Calculated properties

Crystal; Symmetry; Case; Theory; Remark; Result
SiGe; R3; neutral Ge vacancy (site 3 of 4), 48-atom cell, Si-rich; hybrid DFT (HSE06); doubtful: it includes the strain energy of another functional's geometry; formation energy 3.45 eV
Mo2Nb2W3; R-3m, no. 166; neutral Mo_Nb center, 28-atom supercell; hybrid DFT (HSE06); -; average DOS within approximately ±0.4 eV of the Fermi level 0.353 states/eV per atom
Ga2Nb3Ta; Amm2, no. 38; -; PET-OMAD-S (machine-learned potential); -; atomic volume 16.8 A^3/atom
CoMnS2; P-4m2, no. 115; -; HSE06+D3(BJ); -; calculated VBM–CBM gap 0.00 eV
VZrCN; R-3m; (11-20) surface, 7.7 Å film; MACE-MPA-0 (machine-learned potential); -; surface energy 2.08 J/m2
Fe2RhAu; P4/mmm; Ga substituting for Au, 1 in 8; DFT (r2SCAN); -; "unit cell dimension a 3.845 Å; c-axis lattice parameter 3.770 Å; average nearest-neighbor distance at the 12-coordinate dopant site 2.670 Å; relative change in volume per atom -0.810 %"
BiCuS3Sr; P21/m, no. 11; -; DFT (r2SCAN); -; atomic volume 23.7 A^3/atom
As2PdZr; P4/nmm, no. 129; (100)-oriented surface, slab thickness = 5.8 Å; DFT (r2SCAN); -; "average distance from each atom to its closest neighbor 2.619 Å; film thickness t from the outermost nuclear positions 4.286 Å; shortest interatomic contact 2.463 Å"
Ga4IrLa2MgRh2; I212121, no. 24; -; PET-OMAD-S (machine-learned potential); -; "maximum zone-centre phonon frequency ω_max of the modelled cell 276.6 1/cm; ΔE_mix vs. P-4m2 MgLa2Ir3Ga4 and P-4m2 MgLa2Rh3Ga4 -3.605 meV per atom"
Ruddlesden–Popper Ca3Mn2O7; Cmc21, no. 36; H_O center (site 3 of 4), 1 out of 28; DFT (PBEsol); not the ground state; substitutional energy 2.61 eV
MoNbP3Ta; Amm2, no. 38; (010)-oriented surface, slab thickness = 9.8 Å; PET-MAD-S 1.6 (machine-learned potential); doubtful: the cells may differ in a second way, such as a distortion that only some of them made, so their differences needn't come from the stated change; surface energy 2.41 J/m2
Ag2GaInS6Zn2; P1, no. 1; -; DFT (PBEsol); doubtful: it relaxed to a cell whose proportions differ from the given one's by over 8%; "median photon energy of the optical transitions 5.057 eV; ΔE_mix vs. Cm AgZnGaS3 and Cm AgZnInS3 1.511 meV per atom"
MgCdHgS3; -; (010) film, about 8 Å thick ({100} on the underlying tetragonal axes), with Te for the outermost S; hybrid DFT (HSE06); -; ionization energy 5.24 eV
BaPt2AsSb; P21/m; (010) surface, 4.6 Å film; hybrid DFT (HSE06); doubtful; average DOS within approximately ±0.2 eV of the Fermi level 0.350 states/eV per atom
CaMg2Y3; P4/mmm; -; DFT (PBEsol); -; minimum optical phonon frequency ω_min at the Γ point (imaginary modes negative) 74.70 1/cm
MgTi5; P-6m2; (11-20) surface, 5.8 Å film; r2SCAN+rVV10; -; average DOS within approximately ±0.2 eV of the Fermi level 1.111 states/eV per atom